* SrAu4Ge2 (C2/m): r2SCAN imaginary part of the interband dielectric function at 3 eV 11, imaginary part of the interband dielectric function at 5 eV 6.3
* LiMnFeO4 (Imma): r2SCAN+U μ_Mn -2.65 Bohr magnetons, μ_Fe 3.98 Bohr magnetons
* La2Sc3Pt4 (P21/c): r2SCAN electronic density of states at the Fermi level N(E_F) 0.78 per eV per atom
* Ni7GeP2 (I4/mmm): r2SCAN volume-specific absorption cross-section σ_abs/V of a small sphere in H₂O (400–700 nm) 22 μm²/μm³, volume-specific absorption cross-section σ_abs/V of a small sphere in H₂O (700–1350 nm) 4.7 μm²/μm³